First-principles data

- Sc3InAlN5 in Imm2, neutral missing Sc atom (site 1 of 3), 30-atom cell: PBE average nearest-neighbor outward relaxation at the defect site 0.175 Å, displacement d_max of the most displaced host atom 0.196 Å
- NiCuSe2S2 in P2/m, (110) surface, 5.8 Å film: PBEsol mean distance to the closest neighbouring atom 2.262 Å, film thickness (nucleus to nucleus) 4.201 Å, shortest interatomic distance 2.130 Å
- NiAu (0 0 1) surface in C2/m, 12.9 Å film: CHGNet 0.3.0 (machine-learned potential) surface energy γ 0.82 J/m²
- CsMgCl3 (caesium magnesium chloride), slab model of the (11-20) surface, about 7 Å thick (on the ordered crystal's own axes), with H for the outermost Cl: PBE0@PBE E_vac − E_CBM 0.68 eV
- Pb2ZrTiO6 (lead zirconate titanate 50/50) in P4mm: PBEsol cell length a 3.989 Å, unit cell dimension c 8.429 Å
- Mg2CdO3 in P-3m1, substitutional P impurity at the O site (next to 3 Cd and 3 Mg), 1 in 12: MACE-MPA-0 (machine-learned potential) energy of substitution 5.62 eV
- LiSi2N3 (1 1 0) surface in Cmc2_1, 9.2 Å film: revTPSS E_vac − E_CBM 1.66 eV
- In5Sn in R32, neutral O at an interstitial site, under +2% of biaxial strain in the (0001) plane, 24-atom cell, Sn-rich: PBEsol (remark: doubtful) formation energy E_f -1.65 eV